LaZnPO (No. 166) by optB86b-vdW -> calculated lowest direct bandgap 1.079 eV [observed: LaZnPO (P4/nmm): band gap = 1.5 eV (approximate)]
intermetallic TaPd2Ni (No. 123), -3.6% isotropic strain within the (001) plane by GGA-PBEsol (remark: without LO-TO splitting) -> highest-frequency Γ mode without LO–TO splitting 266 cm-1